Computed values

vdW-DF2 run on H2S on an otherwise clean Cu(110) surface, non-dissociative adsorption, θ = 0.93 nm⁻² finished: shortest adsorbate–surface S–Cu distance = 2.48 Å